CuAl$_{2}$AsSe$_{2}$ (No. 22) by r²SCAN => theoretical electronic band gap 1.16 eV
monoclinic rubidium potassium tin antimonide RbK2SnSb3(010) surface (Cm), 4.3 Å thick by GGA-PBEsol => theoretical electronic band gap 0.22 eV
ordered Ba$_{1.5}$Ca$_{0.5}$Mg (No. 123) by r2SCAN+SOC => theoretical electronic band gap 0.00 eV
K$_{2}$NaCdF$_{6}$(100) (No. 87), d$_{slab}$ = 6.0 Å by HSE => theoretical electronic band gap 0.00 eV
MoSTe (No. 59), 2D slab, 1-layer by HSE06+D3 => theoretical electronic band gap 1.73 eV
ordered ScP$_{0.5}$Sb$_{0.5}$ (No. 123) by HSE => theoretical electronic band gap 0.00 eV
In$_{2}$AlP$_{3}$(110) (No. 36), d$_{slab}$ = 11.9 Å by r2SCAN+rVV10 => theoretical electronic band gap 1.96 eV
Sc$_{2}$PN (No. 123) by M06-SX => theoretical electronic band gap 0.00 eV
GaAlSe$_{3}$ (No. 36), 2D slab, 3-layer-thick film by rVV10 => theoretical electronic band gap 1.46 eV
TaNbNi (Fmmm) by HSE => theoretical electronic band gap 0.00 eV
Sc$_{3}$PdGe$_{3}$(100) (No. 12), d$_{slab}$ = 9.5 Å by HISS => theoretical electronic band gap 0.00 eV
tantalum pentoxide (No. 12) by DD-r2SCANH => theoretical electronic band gap 5.96 eV; vs observed: Ta2O5 (phase not stated): band gap = 4.0 eV (approximate)
Hf$_{2}$PSe(11$\bar{2}$0) (No. 160), d$_{slab}$ = 5.4 Å by r²SCAN => theoretical electronic band gap 0.00 eV
Hf$_{4}$O, thin (010)-oriented layer, thickness ≈ 14 Å, Ti substituted for the outermost Hf by HSE12s => theoretical electronic band gap 0.00 eV
Nb$_{2}$In$_{5}$, thin (100)-oriented layer, thickness ≈ 10 Å, Zn substituted for the outermost In by HSE => theoretical electronic band gap 0.00 eV
CaPd$_{2}$SiP(100) (No. 107), d$_{slab}$ = 8.2 Å by DFT-LDA => theoretical electronic band gap 0.00 eV
ZnHfN$_{2}$ (No. 156) by HSE => theoretical electronic band gap 3.36 eV
WFe$_{5}$Al$_{4}$(101) (No. 123), d$_{slab}$ = 5.6 Å by r²SCAN => theoretical electronic band gap 0.00 eV
Y$_{4}$Zr$_{2}$As$_{5}$P (No. 8) by r²SCAN => theoretical electronic band gap 0.00 eV
BaSr$_{3}$Pd(100) (No. 107), d$_{slab}$ = 9.1 Å by HSE => theoretical electronic band gap 0.00 eV
AlPSe$_{3}$ (No. 146) by r2SCAN+D3(BJ) => theoretical electronic band gap 0.78 eV
La$_{2}$Ni$_{3}$PtSi$_{3}$Ge (No. 115) by r²SCAN => theoretical electronic band gap 0.00 eV
AuAsTe (Cm), (010) surface, 4.0 Å film by HSE03+SOC => theoretical electronic band gap 0.00 eV
Ta$_{2}$WMoC$_{4}$ (No. 156) by GGA-PBEsol => theoretical electronic band gap 0.00 eV